DFT results

Ca3EuBi2Sb4 (space group #8) was studied in DFT-HSE06 (remark: doubtful: it includes the strain energy of another functional's geometry), where its mixing energy relative to Ca2BiSb2 and Eu2BiSb2 in the Immm structure equals -0.719 meV atom⁻¹.